[r2SCAN+rVV10] As2Se2Cl (space group P-1): formation energy = -0.27 eV/atom